Computed values

crystal  symmetry  functional  result
ThNi2Si2  I4/mmm, no. 139  r2SCAN  frequency of the lowest Γ-point optical mode (negative values denote imaginary frequencies) 106.2 cm-1
TaNb3N4  Pm, no. 6  PET-OMat-S (machine-learned potential)  bulk modulus 210 GPa